Calculated properties

crystal & system & functional & remark & C_Q (e²qQ/h) of ¹¹⁵In [MHz] \\
\hline
amorphous InGaZnO4 of low density (5.53 g/cm³) & In atom (bonded to 5 O; 3.36 Å from the defect) at interstitial H (charge -1; as a hydroxyl; nearest metals Zn at 2.4 Å, Zn at 2.6 Å, In at 2.8 Å, Zn at 3.2 Å and In at 3.3 Å) & LAK on r2SCAN geometries & such values missed their lab check, which had only other elements; a learned potential made the glass; metals trap two of the electrons, and in HSE06 such forms are almost never as stable as charge +1 & 357 \\